When Y4NiAl12 (space group Im-3m) is calculated with r2SCAN, the ħω_p is 3.21 eV, the Fermi velocity vF (rms) is 4.75 ×10⁵ m/s and the electrical resistivity times electron MFP is 24.9 ×10⁻¹⁶ Ω m².